crystal & system & method & remark & result \\
\hline
antipolar orthorhombic (Pbca) ZrO2 with Sc on 6.25% of the cation sites and Nb on 6.25% of the cation sites & stress-free, one quasi-random Zr28Sc2Nb2O64 cell & HSE06 on r2SCAN+rVV10 geometries & not checked against measurements & highest occupied state relative to that of the ferroelectric Pca2_1 phase (anion alignment) -0.13 eV; anion-aligned conduction band edge, with the polar Pca21 phase's conduction band edge as zero -0.11 eV \\
aqueous conversion of [In(NH2OH)(OH)(H2O)4]²⁺ (octahedral, singlet, ligand bound by 1 O on N, protonated at amine N) to [In(NH2OH)(OH)(H2O)5]²⁺ (pentagonal bipyramidal, singlet, ligand bound by 1 amine N, protonated at O on N) & balanced by liquid water; ligand, in any protonation state: hydroxylamine & PBE0-D3(BJ)/SMD//B3LYP-D4 with no outer waters & not checked against measurements & standard Gibbs energy change (ΔG°, 25 °C) 29.4 kJ mol⁻¹ \\